At the HISS level, amorphous InGaZnO₄ (quenching rate = 3 K/ps) with one O atom replaced by N (O site, d(Ga–O) = 1.89, 1.89, 1.92 Å in the defect-free cell, EF = E_CBM, chemical potentials from ½N₂ and ½O₂) (remark: a learned potential made the glass; not checked against measurements, and a related check on crystals missed; a single hole may be bound too weakly; one site in one model; includes a lasting rearrangement of the glass) shows a formation energy (charge 0) of 4.73 eV.
According to r²SCAN on r²SCAN+rVV10 geometries, a Hf atom (in C6H16HfN2; bonded to 2 N, and to 3 O of the surface) of the adsorbed product of the step O-H* + O-Hf(NEtMe)3* → (O)2Hf(NEtMe)2* + HNEtMe (earlier: Hf(NEtMe)4 binds at O-H and loses NEtMe as HNEtMe) on hydroxylated α-Al₂O₃(0001) surface with 15.3 bridging OH groups per nm² (adsorbed at a surface density of 0.73 × 10¹⁴ per cm²) (remark: the product may have lower forms) has a Bader charge of Hf (ground state) of 2.51 e, a Bader charge of Hf (with the core hole, counting its charge) of 2.60 e and an adsorbate's gain of Bader electrons with the core hole (which overstates the charge transfer) of 0.46.
At the transition-state theory on rev-vdW-DF2//r²SCAN+rVV10 level, (cyclopentadienyl)tris(dimethylamido)hafnium adsorbed on a full inhibitor layer of HCOOH (bound by HCOOH → CHO2* + ½ H2; 6.7 per nm²), less one molecule per cell, on bare copper(111) (surface cell area 1.48 nm²) (remark: not checked against measurements; the inhibitors move aside, over an unknown barrier; with estimated vibrations) shows a Arrhenius activation energy of molecular desorption (250 °C) of 0.85 eV, a log10 of the rate constant of molecular desorption in s⁻¹ (150 °C) of 9.3, a log10 of the rate constant of molecular desorption in s⁻¹ (250 °C) of 11.3 and a log10 of the rate constant of molecular desorption in s⁻¹ (350 °C) of 12.6.
According to PBEsol ΔSCF on r²SCAN+rVV10 geometries, a C atom (bonded to H and 2 N; C-N 1.32 to 1.36 Å) of gaseous 1,2,4-triazole (isolated, in vacuum) has a core-level C 1s binding energy (from the vacuum level, calibrated to one measured line) of 292.16 eV and a core-level C 1s binding-energy shift (relative to C bonded to 4 H in gaseous CH4) of 1.32 eV.